Computed values

GGA-PBEsol gives AuAg8 (space group I4/mmm) (+1.5% biaxial strain in the (001) plane) a DOS within ~0.2 eV of E<sub>F</sub> of 0.257 states/eV per atom, an energy relative to the unstrained structure of 2.109 meV per atom and a ⟨σ<sub>∥</sub>⟩ (tension positive) of 1.366 GPa.